Computed values

According to PBE+D3(BJ), Ga4Se3S (space group R3m, no. 160) (+1.6% biaxial strain in the (0001) plane) has an out-of-plane strain ε⊥ for the (0001) orientation of -1.018 %.
At the DFT (PBE) level, YRu3SnSi (space group P-6m2, no. 187) (+1.2% biaxial strain in the (0001) plane) shows an out-of-plane strain ε⊥ for the (0001) orientation of -0.919 %.
At the DFT (PBEsol) level, alpha-Zr (-2.4% biaxial strain in the (0001) plane) shows an out-of-plane strain ε⊥ for the (0001) orientation of 2.307 %.
At the DFT (PBEsol) level, hcp Co (space group P63/mmc, no. 194) (+3.6% biaxial strain in the (0001) plane) shows an out-of-plane strain ε⊥ for the (0001) orientation of -1.975 %.
According to DFT (PBE), GaAl3Sb4 (space group R3m) (-0.75% biaxial strain in the (0001) plane) has an out-of-plane strain ε⊥ for the (0001) orientation of 0.373 %.
At the DFT (PBEsol) level, NbSi7C8 (space group P3m1, no. 156) (+1.5% biaxial strain in the (0001) plane) shows an out-of-plane strain ε⊥ for the (0001) orientation of -0.402 %.
At the PBE+D3(BJ) level, Pt3SSe3Te2 (space group P3m1, no. 156) (+0.5% biaxial strain in the (0001) plane) shows an out-of-plane strain ε⊥ for the (0001) orientation of -0.688 %.
According to DFT (PBEsol), YAlO3 (space group R-3c, no. 167) (+0.5% biaxial strain in the (0001) plane) has an out-of-plane strain ε⊥ for the (0001) orientation of -0.254 %.
At the rVV10 level, Hf3VS8 (space group P-3m1) (-2% biaxial strain in the (0001) plane) shows an out-of-plane strain ε⊥ for the (0001) orientation of 1.217 %.
At the DFT (PBE) level, Zr2AlN (space group P63/mmc, no. 194) (-1% biaxial strain in the (0001) plane) shows an out-of-plane strain ε⊥ for the (0001) orientation of 0.756 %.
According to PBE+D3(BJ), SnPtS4 (space group P-3m1, no. 164) (+2.25% biaxial strain in the (0001) plane) has an out-of-plane strain ε⊥ for the (0001) orientation of -3.567 %.
At the DFT (r2SCAN) level, shandite (Ni3Pb2S2) (-1% biaxial strain in the (0001) plane) shows an out-of-plane strain ε⊥ for the (0001) orientation of 0.933 %.